First-principles data

Calculations on wurtzite aluminum nitride in P63mc, No. 186 (uniaxial strain ε = -3% along [11-20]) with r2SCAN yield a hole conductivity effective mass (directional harmonic mean) of 0.845 m_e.
Calculations on lanthanum lutetium oxide in P21/m, No. 11 with PBE (remark: doubtful) yield a hole conductivity effective mass (directional harmonic mean) of 5.234 m_e.
Calculations on tetraphosphorus pentasulfide in P21/m, No. 11 with GLLB-SC (remark: doubtful) yield a hole conductivity effective mass (directional harmonic mean) of 1.586 m_e.
With r2SCAN, we obtain for Zn2HgCd3Se6 in Cm, No. 8 (with the lattice vectors of Cd3HgZn2S6) a hole conductivity effective mass (directional harmonic mean) of 0.254 m_e.
With PBEsol, we obtain for Ga5Al3N8 in Cm (+1% uniaxial strain along [001]) a hole conductivity effective mass (directional harmonic mean) of 0.580 m_e, a strain energy of 0.862 meV per atom and a uniaxial tensile stress (negative in compression) of 2.582 GPa.
With PBEsol, we obtain for bromargyrite (silver bromide) a hole conductivity effective mass (directional harmonic mean) of 0.493 m_e, a modulus of rigidity (Hill average) of 10.45 GPa, an isotropic Young's modulus in the Voigt–Reuss–Hill (VRH) scheme of 29.41 GPa, an elastic stiffness constant C11 of 78.45 GPa and an elastic stiffness constant C12 of 39.52 GPa. In the lab, AgBr (Fm-3m) shows a hole mass of 0.79 m_e (single crystal, polaron mass; one of two values from band anisotropy, cyclotron resonance), a shear modulus of 9 GPa (rocksalt), a Young's modulus of 24.7 GPa, a C11 of 56.1 GPa (NaCl type, single crystal, 300 K, adiabatic) and a C12 of 33 GPa (rock-salt, single crystal, 300 K).
With PBE+D3, we obtain for CuLaSTe in P21/c, No. 14 a hole conductivity effective mass (directional harmonic mean) of 0.324 m_e.
Calculations on Zn2SiGeP4 in Pc with LDA yield a hole conductivity effective mass (directional harmonic mean) of 0.301 m_e.
With optB88-vdW, we obtain for niobium pentoxide in P21/m, No. 11 (uniaxial strain ε = -1.2% along [100]) a hole conductivity effective mass (directional harmonic mean) of 3.826 m_e.
With r2SCAN, we obtain for Al2Ga2PAs3 in P-4m2, No. 115 ((001) plane strained biaxially by +0.5%) a hole conductivity effective mass (directional harmonic mean) of 0.221 m_e, a strain energy of 0.469 meV per atom and a mean in-plane stress (negative in compression) of 0.649 GPa.
Calculations on W2Se3Te in Imm2, No. 44 ((010) plane strained biaxially by -0.5%) with PBE+D3(BJ) (remark: doubtful) yield a hole conductivity effective mass (directional harmonic mean) of 0.571 m_e.
With r2SCAN, we obtain for SnSi3S8 in C2, No. 5 (remark: doubtful) a hole conductivity effective mass (directional harmonic mean) of 1.819 m_e.
Calculations on Li2GeTeO6 in R3, No. 146 ((11-20) plane strained biaxially by -1.5%) with LDA (remark: doubtful) yield a hole conductivity effective mass (directional harmonic mean) of 1.927 m_e.
With PW91, we obtain for Ga3ScO6 in Cm, No. 8 (remark: doubtful) a hole conductivity effective mass (directional harmonic mean) of 1.085 m_e.
With LDA, we obtain for BiY3O4Se2 in Amm2, No. 38 ((010) plane strained biaxially by +1%, remaining dimensions unchanged) (remark: doubtful: the k-points may have missed a band edge, or a crossing of bands) a hole conductivity effective mass (directional harmonic mean) of 0.681 m_e.
Calculations on Ga3In5Se8 in C2, No. 5 with AM05 yield a hole conductivity effective mass (directional harmonic mean) of 0.304 m_e.
Calculations on a sheet of SnO (+2.4% uniaxial strain along a shortest lattice vector) with r2SCAN yield a hole conductivity effective mass (directional harmonic mean) of 4.367 m_e.
Calculations on SrPbTi2O6 in P4/mmm (-3% biaxial strain in the (001) plane, other dimensions held) with vdW-DF-cx yield a hole conductivity effective mass (directional harmonic mean) of 0.746 m_e.
With GFN1-xTB (tight binding), we obtain for silicon carbide in P3m1, No. 156 (at a pressure of 4.5 GPa) a hole conductivity effective mass (directional harmonic mean) of 0.930 m_e. In experiments on SiC (α, P63mc) at ambient pressure, the hole mass is 1 m_e (weighted average).
With PBE, we obtain for Zr2LaKO6 in P4/mmm, No. 123 (at a pressure of 2.5 GPa) (remark: doubtful) a hole conductivity effective mass (directional harmonic mean) of 1.628 m_e.
With PBE+D3(BJ), we obtain for PbSi4C7 in P-6, No. 174 (remark: doubtful: the gap is so narrow that the bands may be inverted) a hole conductivity effective mass (directional harmonic mean) of 0.103 m_e.
Calculations on Sn3CdO4 in Cm, No. 8 with vdW-DF-cx (remark: doubtful: it relaxed to a cell whose proportions differ from the given one's by over 8%) yield a hole conductivity effective mass (directional harmonic mean) of 1.311 m_e.
With PBEsol, we obtain for GaBiO3 in Imma, No. 74 a hole conductivity effective mass (directional harmonic mean) of 1.175 m_e and a total energy with respect to the Pm-3m structure of -120.7 meV per atom.
Calculations on ZrWO5 in Pmm2 with PBE yield a hole conductivity effective mass (directional harmonic mean) of 2.449 m_e.
Calculations on ZrAl2SrO6 in P4/mmm, No. 123 with PBEsol (remark: doubtful) yield a hole conductivity effective mass (directional harmonic mean) of 0.791 m_e.
With PBE, we obtain for ZrAl2PbO6 in R32, No. 155 a hole conductivity effective mass (directional harmonic mean) of 1.354 m_e.
With PBEsol, we obtain for tantalum(V) nitride in Cmcm, No. 63 ((001) plane strained biaxially by -3%) a hole conductivity effective mass (directional harmonic mean) of 0.501 m_e, a strain energy of 38.36 meV per atom and a mean in-plane stress (negative in compression) of -16.24 GPa.
Calculations on Cd2Be2SeTe3 in R3m, No. 160 with PBE yield a hole conductivity effective mass (directional harmonic mean) of 0.316 m_e, a modulus of rigidity (Hill average) of 21.86 GPa, an isotropic Young's modulus in the Voigt–Reuss–Hill (VRH) scheme of 56.52 GPa, an elastic stiffness constant C11 of 72.73 GPa and an elastic stiffness constant C12 of 27.69 GPa.
Calculations on Cu2GaAlO4 in P-3m1 (-3% biaxial strain in the (0001) plane) with r2SCAN (remark: doubtful) yield a hole conductivity effective mass (directional harmonic mean) of 1.857 m_e.
With PBE+D3(BJ), we obtain for WMo3S6Se2 in Pm (-1% uniaxial strain along [010]) a hole conductivity effective mass (directional harmonic mean) of 0.775 m_e, a strain energy of 1.319 meV per atom and a uniaxial tensile stress (negative in compression) of -2.200 GPa.
With rSCAN, we obtain for Sn2HfSiO8 in Pmmm, No. 47 ((001) plane strained biaxially by +2%) a hole conductivity effective mass (directional harmonic mean) of 2.035 m_e.
With PBEsol, we obtain for MgCdTe2 in P3m1 (+1.5% biaxial strain in the (0001) plane, other dimensions held) a hole conductivity effective mass (directional harmonic mean) of 0.406 m_e, a strain energy of 3.796 meV per atom and a mean in-plane stress (negative in compression) of 1.256 GPa.